DFT results

With LDA, we obtain for a sheet of Fe1 Se1 (space group P4/nmm) (2 layers) (remark: doubtful) a N(E) within ~0.2 eV of EF of 0.734 states/eV per atom.